Simulation summary

Crystal; Symmetry; System; Method; Shortest bond length of Zr at the dislocation core in the +1 charge state [angstrom]; Löwdin Q(Zr), core site, charge state +1 [e]; m_Hirshfeld(Zr) at the dislocation core, q = +1 [Bohr magnetons]; Distance of the lowest-energy site from the dislocation core centre, charge state +1 [angstrom]; Excess Voronoi volume, in the undecorated dislocation core, of the lowest-energy site for defect charge +1 [%]
silicon; Fd-3m; 90° Shockley partial dislocation with an Zr interstitial, Burgers vector 1/6⟨112⟩, line along ⟨110⟩, glide plane (111), core structure: glide set, with the double-period reconstruction, one defect per 15.4 Å of line; r2SCAN meta-GGA; 2.57; 0.31; 0.35; 1.8; 3.1